Calculated properties

[transition-state theory on HSE06-D3(BJ)//r2SCAN+rVV10] OH-terminated amorphous HfO₂ (6.7 OH nm⁻²), reaction O-H* + HfCp(OMe)3 → O-Hf(C5H5)(OMe)2* + MeOH (HfCp(OMe)3 = (cyclopentadienyl)trimethoxohafnium) at a full inhibitor layer of butanethiol (bound by BuSH + OH* → C4H9S* + H2O; 3.3 per nm²), less one molecule per cell,, 1.19 nm² supercell, gas pressure 10 Pa (remark: not checked against measurements; one patch of a glass that a learned potential made; with estimated vibrations): kB T² d ln k/dT for the reaction from the adsorbed state at 250 °C = 0.65 eV, log10 k_fwd (k_fwd in s⁻¹, adsorbed reactant) at 250 °C = 6.8, common logarithm of the rate coefficient for the reverse process (per second) at 250 °C = 12.8, base-10 logarithm of the reactive sticking coefficient, 250 °C = -0.5
[transition-state theory on rev-vdW-DF2//r2SCAN+rVV10] Ru(0001)-(2×2)-O (0.25 ML, hcp sites), reaction Hf(MeCp)2Me(OMe) → Hf(MeCp)2(OMe)* + Me* (Hf(MeCp)2Me(OMe) = methoxo(methyl)bis(methylcyclopentadienyl)hafnium), 1.01 nm² supercell, gas pressure 10 Pa (remark: this method missed its lab check on sticking probabilities; a lower path may exist; crowded by its periodic images): kB T² d ln k/dT for the reaction from the adsorbed state at 250 °C = 0.13 eV, log10 k_fwd (k_fwd in s⁻¹, adsorbed reactant) at 250 °C = 12.2, common logarithm of the rate coefficient for the reverse process (per second) at 250 °C = 0.7, lg(rf / s⁻¹) per site, reverse reaction excluded, T = 250 °C = 4.1
[transition-state theory on rev-vdW-DF2//r2SCAN+rVV10] amorphous WO3 with 4.1 OH per nm² (a model of tungsten's native oxide), carrying the product of O-H* + Ru(EtCp)(dmpd) → O-Ru(EtCp)* + Hdmpd, reaction Ru(EtCp)* + H2 → RuH* + EtCpH, 1.46 nm² supercell, gas pressure 10 Pa (remark: not checked against measurements; a lower path may exist; one patch of a glass that a learned potential made; the precursor's own reaction is doubtful; with estimated vibrations): kB T² d ln k/dT for the reaction from the adsorbed state at 250 °C = 1.06 eV, log10 k_fwd (k_fwd in s⁻¹, adsorbed reactant) at 250 °C = 2.9, common logarithm of the rate coefficient for the reverse process (per second) at 250 °C = 7.7, lg(rf / s⁻¹) per site, reverse reaction excluded, T = 250 °C = -4.7
[transition-state theory on r2SCAN+rVV10] bare TiN(100), reaction Ru(EtCp)2 → C14H17Ru* + H* (by C-H scission, on the surface's metal atoms; Ru(EtCp)2 = bis(ethylcyclopentadienyl)ruthenium) at a full inhibitor layer of octylphosphonic acid (bound by OctPO3H2 → PC8H18O3* + ½ H2; 5.0 per nm²), less one molecule per cell,, 1.78 nm² cell, gas at 10 Pa (remark: not checked against measurements; a lower path may exist; from a constrained structure, not a true saddle; its electronic state is in doubt; with estimated vibrations): kB T² d ln k/dT for the reaction from the adsorbed state at 250 °C = 3.47 eV, log10(A / s⁻¹) for the reaction from the adsorbed state at 250 °C = 13.5, log10 k_fwd (k_fwd in s⁻¹, adsorbed reactant) at 250 °C = -20.0